DFT results

## zeolite ABW-type LiZnAsO4·H2O
DFT-r2SCAN results
electron mass parallel to the a-axis: 0.47 m_e
electron effective mass along c: 0.47 m_e
electron effective mass me* along the b direction: 0.54 m_e